First-principles data

With r²SCAN, we obtain for Cs₆Cr₅S₈ [Cm, #8] an E_form of -1.12 eV/atom.
With r2SCAN+rVV10, we obtain for Rb₂SbBrCl₄ [Cm, #8] an E_form of -1.64 eV/atom.
With r2SCAN+rVV10, we obtain for CsNbBr3 [P-6m2] a max. atomic moment of 1.58 μB, a saturation magnetic polarisation Js of 0.00 T and a FM stabilisation energy against the most favourable competing order of -186 meV per magnetic atom.
Calculations on Na₂RaSiO₄ [P2₁, #4] with r²SCAN yield a D_calc of 4.96 g/cm³, an energy relative to the most stable decomposition products of 45 meV atom⁻¹ and a cohesion energy of 5.08 eV/atom.
With r²SCAN, we obtain for Au₃In₁₀ [Pm3̄m, #221] a net spin moment of 0.00 μB per atom.
With r2SCAN+U, we obtain for LiNiVF₇ [C2, #5] (element: Li) an average binding energy of the Li atoms of 5.23 eV/atom, an average potential vs. Li metal for complete Li removal of 5.23 V, a volume expansion on Li insertion, relative to the empty host of -1.5 %, a decomposition energy after full lithium extraction (negative if stable) of 43 meV atom⁻¹ and an average deinsertion voltage Vav (100% of Li removed) of 5.23 V.
Calculations on Rb₃CoO₃Br [P6₃/m, #176] with r2SCAN+U yield a cell volume per atom of 23.6 Å^3/atom.
Calculations on LiMg2AlF8 [P312] (gap: HSE06, wavelength: 200, thickness: 500) with r2SCAN with independent particles and HSE06's gap, at long wavelengths yield a static refractive index in the independent-particle approximation of 1.38 and an IPA birefringence Δn(0) in the static limit of 0.009.
With r2SCAN+U, we obtain for Ni₂B₆O₁₁ [C2, #5] a shear elastic modulus of 91 GPa and a modulus of elasticity in tension of 238 GPa.
Calculations on KCo₂Sn₂ [I4/mmm, #139] with r²SCAN yield a max. atomic moment of 1.92 μB, a saturation magnetic polarisation Js of 0.41 T, an absolute spin polarisation at the Fermi level of 20 % and a FM stabilisation energy against the most favourable competing order of 1 meV per magnetic atom.
With HSE06, we obtain for NaTl₂Ag₃S₃ [P6₃/mmc, #194] a calculated band gap of 0.79 eV.
Calculations on LiBaCl3 [Cmcm] with the learned potential PET-MAD yield a MLIP-only relaxed energy of the most stable alternative structure found minus that of the crystal of -6 meV atom⁻¹.